Computed values

formula; symmetry; method; remark; result
L12 Ag3Mg; -; optB88-vdW; -; bulk modulus 84 GPa
VWSb2; No. 187; MACE-MPA-0 (machine-learned potential); doubtful: it relaxed to a cell whose proportions differ from the given one's by over 8%; energy of formation 0.4 eV per atom